Simulation summary

finite-field PBEsol run on H-covered Si(001)-2×1, those unreacted Si-H bonds that were held in place (14 per cell) around the step BH3(g) + H* → BH2* + H2(g) (at a surface Ge atom next to Ge), 2.4 nm² cell (remark: not checked against measurements; each bond is taken as a local mode) finished: total IR intensity of their stretching modes before the reaction step (electric field normal to the surface) = 185 km/mol